First-principles data

formula & case & theory & remark & core-level Al 2p3/2 binding energy (from the vacuum level of the adsorbate-free surface, calibrated to one measured line) [eV] \\
\hline
hydroxyl-covered (0001) face of alpha-Al2O3 bearing 15.3 bridged OH groups per square nanometre & Al atom (in CH4AlO; bonded to O and C, and to 2 O of the surface) of the adsorbed product of the step O-AlMe2* + H2O → O-AlMe(OH)* + CH4 (earlier: AlMe3 monomer binds at O-H and loses Me as CH4), at a coverage of 0.73/nm² & r²SCAN ΔSCF on r²SCAN+rVV10 geometries & its lab check passed, but had no case like this; its calibration, in a metal, may not carry over; the product may have lower forms & 77.33 \\